[r²SCAN] Si-doped GaSb (F-43m, 5.5×10²⁰ cm⁻³, 3.12% of Sb sites substituted), periodic impurity array (q = 0), undoped r2SCAN+rVV10 latt. params., w/o SOC (remark: not checked against measurements): Fermi level below the valence band edge (undoped host with as many holes in jellium) = 0.253 eV